Computed values

tetragonal Sm2ErGa2 (210) surface (P4/mbm) by r²SCAN → surface energy per unit area 1.30 J/m²
rhombohedral ordered Hg0.2Cd0.8S (R3m) by r2SCAN+rVV10 → elastic shear modulus 15 GPa, E-modulus 43 GPa
rhombohedral MgSnO3 (magnesium metastannate) (R32) by r²SCAN → electronic contribution to the dielectric constant from r2SCAN 3.65
orthorhombic CdSnN2 (cadmium tin nitride) (Pmc21) by HSE → theoretical direct band gap 0.50 eV